Calculated properties

DFT (LDA) run on SnSi3 [Cm] finished: lowest optical phonon at the zone centre (negative if imaginary) = 58.98 cm⁻¹
DFT (LDA) run on B1 magnesium selenide, uniaxially strained by +1.2% along [001] finished: lowest optical phonon at the zone centre (negative if imaginary) = 171.5 cm⁻¹, mean electronic relative permittivity = 6.715, long-wavelength refractive index (mean over directions) = 2.591, birefringence (extraordinary less ordinary index) = 0.009 [measured: unstrained MgSe (rock salt, Fm-3m): electronic permittivity 5.9, refractive index 2.44 (at 589 nm)]
r2SCAN+D3(BJ) run on ordered Mg₀.₂₅Cd₀.₂₅Zn₀.₅Se [Amm2] finished: lowest optical phonon at the zone centre (negative if imaginary) = 41.87 cm⁻¹, mean electronic relative permittivity = 5.817, long-wavelength refractive index (mean over directions) = 2.412
optPBE-vdW run on KLuO2 [P63/mmc] finished: lowest optical phonon at the zone centre (negative if imaginary) = 40.19 cm⁻¹
DFT-PBEsol run on Ca₂Ba₂Sb₂O [I4/mmm] finished: lowest optical phonon at the zone centre (negative if imaginary) = 60.19 cm⁻¹, mean lattice thermal conductivity at 300 K = 2.950 W/(m K), lattice thermal conductivity across the c axis at 300 K = 3.754 W/(m K), mean lattice thermal conductivity at 300 K with a single isotope of each element = 2.967 W/(m K)
PET-OMAD-S (machine-learned potential) run on V₂NAs [P6₃/mmc] finished: lowest optical phonon at the zone centre (negative if imaginary) = 117.8 cm⁻¹
DFT-r2SCAN run on Al₂In₂NP₃ [Amm2] finished: lowest optical phonon at the zone centre (negative if imaginary) = 56.21 cm⁻¹
optB86b-vdW+U run on NiO2 [P63mc] finished: lowest optical phonon at the zone centre (negative if imaginary) = 30.58 cm⁻¹
DFT-r2SCAN run on YbBaB₂O₆ [R3̄] (remark: doubtful: differences from other cells or methods may come from unequal k-meshes, smearings or other settings) finished: lowest optical phonon at the zone centre (negative if imaginary) = 66.14 cm⁻¹
DFT (LDA) run on Ga₂Cr [P6/mmm] finished: lowest optical phonon at the zone centre (negative if imaginary) = 30.34 cm⁻¹
r2SCAN+D3(BJ) run on ZnN₂F₂ [C2/m] finished: lowest optical phonon at the zone centre (negative if imaginary) = 56.75 cm⁻¹, mean electronic relative permittivity = 2.080, long-wavelength refractive index (mean over directions) = 1.442
DFT-PBEsol run on gamma-titanium aluminide, uniaxially strained by -3% along [001] finished: lowest optical phonon at the zone centre (negative if imaginary) = 285.4 cm⁻¹